Simulation summary

crystal & symmetry & case & functional & remark & electron affinity [eV] \\
\hline
BiSbSe2Te & R3m, rhombohedral & nanosheet, 2-layer stack & optB88-vdW & doubtful & 5.19 \\